{"formula": "substrate-free HfO2 film 5 cation layers thick, cut parallel to the (211) plane of the antipolar Pbca crystal", "case": "indexed in a 10.0 × 5.2 × 5.0 Å basis, double-sided H2O adsorption, 8 per side per 89 Å² cell", "xc": "r2SCAN+rVV10", "remark": "not checked against measurements", "spacing between cation layers 1 and 2 (counted from the surface, mean of both faces) [Å]": 2.931, "spacing between cation layers 2 and 3 (counted from the surface, mean of both faces) [Å]": 2.934}
{"formula": "M-phase (P21/c) ZrO2 (001) film with 6 layers of metal ions and vacuum on both sides", "case": "pristine surface", "xc": "r2SCAN+rVV10", "remark": "not checked against measurements", "spacing between cation layers 1 and 2 (counted from the surface, mean of both faces) [Å]": 2.658, "spacing between cation layers 2 and 3 (counted from the surface, mean of both faces) [Å]": 2.651, "spacing between cation layers 3 and 4 (counted from the surface, mean of both faces) [Å]": 2.646}
{"formula": "free-standing (001) slab of polar orthorhombic (Pca21) Hf0.5Zr0.5O2 with 8 cation layers", "case": "P ∥ c, alternating Hf/Zr planes, 1 × (OH⁻ on the P+ face, H⁺ on the P− face) adsorbed per 26 Å²", "xc": "r2SCAN+rVV10", "remark": "not checked against measurements", "spacing between cation layers 1 and 2 (counted from the polarization's positive face) [Å]": 2.431, "spacing between cation layers 2 and 3 (counted from the polarization's positive face) [Å]": 2.515, "spacing between cation layers 3 and 4 (counted from the polarization's positive face) [Å]": 2.519, "spacing between cation layers 4 and 5 (counted from the polarization's positive face) [Å]": 2.526, "spacing between cation layers 5 and 6 (counted from the polarization's positive face) [Å]": 2.524, "spacing between cation layers 6 and 7 (counted from the polarization's positive face) [Å]": 2.542}